We ran r²SCAN on HSE06 geometries on N on O's site next to a vacancy of O in Si2N2O (Cmc21) (charge +2, spin 1/2, about Cs symmetry, nucleus: N with 3 Si at 1.71 to 1.73 Å, 2.67 Å from the atom with the most spin, mean of 2 alike) and found that its ¹⁴N NQCC is -1.76 MHz and its atomic spin population (Voronoi partitioning) is 0.063 electrons. When P(Si) in β-silicon nitride (charge -2, spin 1/2, about C1 symmetry, nucleus: N with 2 Si at 1.64 Å, 2.45 Å from the atom with the most spin) is calculated with r²SCAN on HSE06 geometries (remark: this charge is never the stable one), the ¹⁴N NQCC is -1.43 MHz and the atomic spin population (Voronoi partitioning) is 0.104 electrons. When the Fᵢ–P(N) complex in wurtzite gallium(III) nitride (charge 0, spin 1/2, about Cs symmetry, nucleus: N with 4 Ga at 1.93 to 1.98 Å, 3.19 Å from the atom with the most spin) is calculated with PBEsol on HSE06 geometries (remark: this charge is never the stable one; the sign means little, as η is near 1), the ¹⁴N NQCC is -0.35 MHz. We ran DD-PBE0 on HSE06 geometries on N on O's site next to N on O's site in monoclinic HfO2 (P21/c) (charge +1, spin 1/2, on the O site with 3 Hf at a mean 2.08 Å and the O site with 3 Hf at a mean 2.08 Å, about C1 symmetry, nucleus: N with 1 N at 1.36 Å and 3 Hf at 2.19 to 2.20 Å, part of the defect, 1.36 Å from the atom with the most spin) (remark: the sign means little, as η is near 1) and found that its ¹⁴N NQCC is 3.63 MHz. We ran r²SCAN on HSE06 geometries on C on N's site next to a vacancy of N in wurtzite AlN (P63mc) (charge +3, spin 1/2, about Cs symmetry, nucleus: N with 4 Al at 1.88 to 1.92 Å, 3.08 Å from the atom with the most spin, mean of 2 alike) and found that its ¹⁴N NQCC is 0.49 MHz and its atomic spin population (Voronoi partitioning) is 0.068 electrons. When the N(O)–B(Si) complex in alpha-quartz silicon dioxide (P3₂21, trigonal) (charge 0, spin 1, about C1 symmetry, nucleus: N with 1 B at 1.63 Å and 1 Si at 1.78 Å, part of the defect and with the most spin) is calculated with r²SCAN on HSE06 geometries (remark: the ground state is unsure; HSE06, which gave the structure, may spread the hole too far), the ¹⁴N NQCC is -4.06 MHz and the atomic spin population (Voronoi partitioning) is 1.702 electrons. We ran r²SCAN on HSE06 geometries on the N(O)–C(O) complex in α-aluminium oxide (R3̄c, rhombohedral) (charge 0, spin 1/2, about C1 symmetry, nucleus: N with 1 C at 1.54 Å and 3 Al at 1.84 to 1.95 Å, part of the defect, 1.54 Å from the atom with the most spin) and found that its ¹⁴N NQCC is 4.26 MHz and its atomic spin population (Voronoi partitioning) is 0.079 electrons. When N(O) in α-quartz germanium oxide (charge +1, spin 1, about C1 symmetry, nucleus: N with 2 Ge at 1.93 to 1.95 Å, part of the defect and with the most spin) is calculated with r²SCAN on HSE06 geometries (remark: a lower, rearranged state exists), the ¹⁴N NQCC is -3.31 MHz and the atomic spin population (Voronoi partitioning) is 1.797 electrons.